First-principles data

Task: estimate the PBE+D3(BJ) result for a sheet of Sb2Te3 (space group R-3m) (2 layers).
Answer: mean nearest-neighbour (NN) spacing 3.030 Å, separation of the outermost nuclei along the surface normal 17.32 Å and mean interlayer distance 9.954 Å

Q: What does DFT (PBEsol) give for CuAu-type NiPt(1 1 0) surface (5.7 Å thick)?
A: The γ_surf is 2.48 J/m2.

Task: estimate the LAK result for a sheet of GeBiSbTe4 (space group R3m) (1 layer) (remark: doubtful).
Answer: ionization energy 4.73 eV

Q: What does DFT (PBE) give for a neutral Ga vacancy (site 3 of 3) in InGa3AlAs5 (space group Cm) (30-atom cell) (remark: doubtful)?
A: The net magnetic moment of the simulation cell (spin only) is 0.996 μB.

Q: What does HSE06+D3(BJ) give for the neutral point defect V_C (site 1 of 2) in 4H-germanium carbide (-2% biaxial strain in the (0001) plane, 32-atom supercell)?
A: The calculated widest DOS gap near the Fermi level EF is 0.378 eV and the calculated ε(lowest unoccupied) − ε(highest occupied) is 0.000 eV.

Q: What does DFT (PBEsol) give for ordered ZnS₀.₈Se₀.₂(1 0 0) surface (space group Imm2) (3.8 Å thick)?
A: The calculated Eg^dir is 2.747 eV.

Q: What does DFT (PBE) give for In6P5As (space group Cm)?
A: The reciprocal of the direction-averaged inverse hole effective mass is 0.102 m_e.

Q: What does PET-OMat-S (machine-learned potential) give for W3Pd3Si2Ge (space group P-6)?
A: The E_f is -0.07 eV atom⁻¹.

Q: What does DFT (PBEsol) give for the point defect Sn_Sb in Al1 As2 Ga2 Sb1 (space group Pmn2₁) (1 in every 4 substituted) (remark: doubtful)?
A: The substitution energy E_sub is 0.69 eV.

Task: estimate the DFT (PBE) result for C1 Hf1 N1 Ti1(112̄0) surface (space group R3m) (7.8 Å thick) (remark: doubtful: it includes the strain energy of another functional's geometry).
Answer: γ_surf 3.16 J/m2

Q: What does r2SCAN+rVV10 give for MoSi2-type Hf₂Cu (space group I4/mmm)?
A: The calculated energy gap is 0.00 eV.

Q: What does DFT (PBE) give for the point defect Co_Ag in silver chromium diselenide (AgCrSe₂) (space group R3m) ((0001)-oriented, in-plane biaxial strain of +1%, 1 of 7 sites doped) (remark: doubtful)?
A: The calculated ε(lowest unoccupied) − ε(highest occupied) is 0.163 eV.

Q: What does DFT (PBE) give for a vanadium substitutional on Ti in lithium orthotitanate (Li₄TiO₄) (space group Cmcm) (1 in every 4 substituted)?
A: The net magnetic moment of the simulation cell (spin only) is 1 μB and the largest on-site spin moment is 0.877 μB.

Q: What does GLLB-SC give for the (100) surface of PbGeSSe (space group Pmn21) (8.0 Å film)?
A: The calculated Eg^dir is 1.862 eV.

Task: estimate the DFT (PBEsol) result for Bi substituting for Ge in Ge3N4 (space group I-43d) (8.33% Bi) (remark: doubtful).
Answer: net magnetic moment of the simulation cell (spin only) 0.408 μB and largest on-site spin moment 0.054 μB

Task: estimate the PBE+D3(BJ) result for MgCdI4 (space group C2/m).
Answer: K0 18 GPa